First-principles data

[PBEsol] SrMg₂InSn (No. 107), (100) surface plane, 9.3 Å film: theoretical band gap = 0.00 eV
[HSE06] Ga₂GeO₅ (No. 63), (010) surface plane, 9.8 Å film: theoretical band gap = 4.06 eV
[HSE06] RuRh2Pt (I-4m2), (100) surface, 9.5 Å film: theoretical band gap = 0.00 eV
[HSE06] MgPd₂Sb (No. 225), (110) surface plane, 6.8 Å film: theoretical band gap = 0.00 eV
[r²SCAN] Heusler MgNi₂Sb, (110) surface plane, 8.6 Å film: theoretical band gap = 0.00 eV
[PBEsol+D3(BJ)] Mg2Cd4S5Te (Cm): theoretical band gap = 0.76 eV
[TM] Ta₂Pd₃ (No. 139): theoretical band gap = 0.00 eV
[r²SCAN] Ni₂ZrGe₂ (No. 129): theoretical band gap = 0.00 eV
[LDA] ZrTiAs2 (P-3m1), (11-20) surface, 7.4 Å film: theoretical band gap = 0.00 eV
[HSE06] Rb₄Hg₂O (No. 12): theoretical band gap = 0.00 eV
[PBEsol] Ba₃Ga₂Si₄ (No. 12), (110) surface plane, 7.9 Å film: theoretical band gap = 0.00 eV
[r²SCAN] Zr2NbSi2 (P4/mbm): theoretical band gap = 0.00 eV
[vdW-DF2] MgZn₂S₂Se (No. 44), (100) surface plane, 11.7 Å film: theoretical band gap = 2.45 eV
[r²SCAN] Ru₅Pt (No. 187): theoretical band gap = 0.00 eV
[HISS] Zr₃In, (0001)-oriented film, about 10 Å thick, with Al for the outermost In: theoretical band gap = 0.00 eV
[HSE06] ordered Ru₂Ta₀.₅Nb₁.₅C₃ (No. 1): theoretical band gap = 0.00 eV